First-principles data

amorphous Hf0.34Al0.33Zr0.33O1.835 was studied in r2SCAN with HSE06's shift (remark: a learned potential made the glass), where its calculated Tauc optical gap equals 5.483 eV and its RI at 633 nm equals 2.015.
amorphous Si0.52Ba0.3B0.18O1.61 was studied in r2SCAN with HSE06's shift (remark: a learned potential made the glass), where its calculated Tauc optical gap equals 6.312 eV and its RI at 633 nm equals 1.602.
amorphous Al84Si16 oxide was studied in r2SCAN with HSE06's shift (remark: a learned potential made the glass), where its calculated Tauc optical gap equals 5.773 eV and its RI at 633 nm equals 1.641.
Within r2SCAN with HSE06's shift, amorphous Sb0.53Te0.26Se0.21 (remark: a learned potential made the glass; this method failed a lab check: Tauc gap, between like materials) is found to have a calculated Tauc optical gap of 0.563 eV.
amorphous Hf59Zr21Y20 oxide was studied in r2SCAN with HSE06's shift (remark: a learned potential made the glass), where its calculated Tauc optical gap equals 5.337 eV and its RI at 633 nm equals 2.093.
amorphous Hf0.55Zr0.32Si0.13O2 was studied in r2SCAN with HSE06's shift (remark: a learned potential made the glass), where its calculated Tauc optical gap equals 5.359 eV and its RI at 633 nm equals 2.065.
Within r2SCAN with HSE06's shift, amorphous Al0.74Lu0.26O1.5 (remark: a learned potential made the glass) is found to have a calculated Tauc optical gap of 5.430 eV and a RI at 633 nm of 1.759.
amorphous Zn41Sn25W20Ga14 oxide was studied in r2SCAN with HSE06's shift (remark: a learned potential made the glass), where its calculated Tauc optical gap equals 3.485 eV and its RI at 633 nm equals 1.978.
amorphous La0.51Ti0.32Al0.17O1.66 was studied in r2SCAN with HSE06's shift (remark: a learned potential made the glass), where its calculated Tauc optical gap equals 4.628 eV and its RI at 633 nm equals 2.074.
Within r2SCAN with HSE06's shift, amorphous Hf84Si10La6 oxide (remark: a learned potential made the glass) is found to have a calculated Tauc optical gap of 5.502 eV and a RI at 633 nm of 2.043.
Within r2SCAN with HSE06's shift, amorphous Ta0.58Si0.29Zr0.13O2.29 (remark: a learned potential made the glass) is found to have a calculated Tauc optical gap of 4.980 eV and a RI at 633 nm of 1.921.
amorphous Al69Hf25Si6 oxide was studied in r2SCAN with HSE06's shift (remark: a learned potential made the glass), where its calculated Tauc optical gap equals 5.936 eV and its RI at 633 nm equals 1.790.
amorphous Ge0.15Sb0.17Te0.47S0.21 was studied in r2SCAN with HSE06's shift (remark: a learned potential made the glass; this method failed a lab check: Tauc gap, between like materials), where its calculated Tauc optical gap equals 0.862 eV.
amorphous Ge35As28Se37 was studied in r2SCAN with HSE06's shift (remark: a learned potential made the glass; this method failed a lab check: Tauc gap, between like materials), where its calculated Tauc optical gap equals 0.876 eV.
amorphous Si55Y25Al20 oxide was studied in r2SCAN with HSE06's shift (remark: a learned potential made the glass), where its calculated Tauc optical gap equals 6.395 eV and its RI at 633 nm equals 1.647.
amorphous Sn0.1Ge0.5Te0.23S0.17 was studied in r2SCAN with HSE06's shift (remark: a learned potential made the glass; this method failed a lab check: Tauc gap, between like materials), where its calculated Tauc optical gap equals 0.409 eV.